Calculated properties

When tetragonal VO<sub>2</sub> (I4/mmm) (FM) is calculated with PBE, the density of states within about 0.4 eV of the Fermi level is 0.402 states/eV per atom, the spin polarisation near the Fermi level is 75.58 % and the largest spin moment on one atom is 0.932 μB. When hexagonal Ti<sub>4</sub>Al<sub>3</sub>C<sub>6</sub> (P6<sub>3</sub>/mmc) is calculated with PBEsol, the density of states within about 0.4 eV of the Fermi level is 0.119 states/eV per atom. When trigonal Li<sub>13</sub>Sn<sub>5</sub> (P-3m1) (uniaxial strain ε = +1.6% along [1-100]) is calculated with PBEsol, the density of states within about 0.4 eV of the Fermi level is 0.188 states/eV per atom, the energy relative to the unstrained cell is 0.879 meV/atom and the uniaxial stress, positive in tension is 0.936 GPa. When monoclinic Ti<sub>6</sub>CN<sub>5</sub> (C2/m) ((100) plane strained biaxially by +0.75%) is calculated with r2SCAN, the density of states within about 0.4 eV of the Fermi level is 0.356 states/eV per atom, the energy relative to the unstrained cell is 1.856 meV/atom and the mean in-plane stress, positive in tension is 4.397 GPa. When rhombohedral CuPb<sub>4</sub>Se<sub>4</sub>S<sub>4</sub> (R3m) (biaxially strained by +2.4% in the (0001) plane, cell otherwise fixed) is calculated with PBE, the density of states within about 0.4 eV of the Fermi level is 0.596 states/eV per atom, the energy relative to the unstrained cell is 6.926 meV/atom and the mean in-plane stress, positive in tension is 1.678 GPa. When orthorhombic Ru<sub>2</sub>TiAl<sub>3</sub> (Pmmm) (in the Ru<sub>2</sub>CoAl<sub>3</sub> lattice) is calculated with LDA, the density of states within about 0.4 eV of the Fermi level is 0.571 states/eV per atom. We ran PBE on Ti3Ta3C4N2 (P4mm) (+2.4% shear strain between [110] and [001]) and found that its density of states within about 0.4 eV of the Fermi level is 0.359 states/eV per atom, its energy relative to the unstrained cell is 3.255 meV/atom and its shear stress is 4.054 GPa. We ran PBE+D3(BJ) on trigonal NbWMo<sub>2</sub>S<sub>8</sub> (P3m1) (uniaxial strain ε = +0.75% along [1-100]) (remark: doubtful) and found that its density of states within about 0.4 eV of the Fermi level is 0.187 states/eV per atom. When hexagonal Ti<sub>6</sub>AlSiC<sub>4</sub> (P-6m2) ((0001) plane strained biaxially by +1%) is calculated with LDA, the density of states within about 0.4 eV of the Fermi level is 0.311 states/eV per atom. When tetragonal CrOsO<sub>6</sub> (P4/mbm) ((001) plane strained biaxially by +1%) is calculated with PBEsol, the density of states within about 0.4 eV of the Fermi level is 0.453 states/eV per atom, the energy relative to the unstrained cell is 1.989 meV/atom and the mean in-plane stress, positive in tension is 2.701 GPa. We ran LDA on hexagonal AuFeTe<sub>2</sub> (P-6m2) (pressure: 2 GPa) and found that its density of states within about 0.4 eV of the Fermi level is 1.022 states/eV per atom, its spin polarisation near the Fermi level is -58.83 % and its largest spin moment on one atom is 2.874 μB. When trigonal Ag<sub>5</sub>SnPbO<sub>6</sub> (P312) is calculated with LDA, the density of states within about 0.4 eV of the Fermi level is 0.124 states/eV per atom. We ran WC on Ba5Bi3 (P63/mcm) (+2% uniaxial strain along [1-100], other dimensions held) (remark: doubtful) and found that its density of states within about 0.4 eV of the Fermi level is 0.382 states/eV per atom. We ran WC on YBCO (YBa2Cu3O7) (+2% uniaxial strain along [100]) (remark: doubtful) and found that its density of states within about 0.4 eV of the Fermi level is 0.351 states/eV per atom. When trigonal VSnS<sub>4</sub> (P-3m1) is calculated with PBE+D3(BJ), the density of states within about 0.4 eV of the Fermi level is 0.400 states/eV per atom, the spin polarisation near the Fermi level is 78.30 % and the largest spin moment on one atom is 1.136 μB. We ran r2SCAN on trigonal Li<sub>18</sub>Si<sub>3</sub>Ge<sub>5</sub> (P3m1) and found that its density of states within about 0.4 eV of the Fermi level is 0.195 states/eV per atom.